DFT results

Ru at a Σ = 5 (001) twist boundary in fcc Ir, solute at the most compressed Ir site of the GB, 1 atom per 0.74 nm² by DFT (r2SCAN) (remark: this method missed its lab check) -> segregation energy relative to a substitutional site in bulk Ir (negative = favorable segregation) -0.01 eV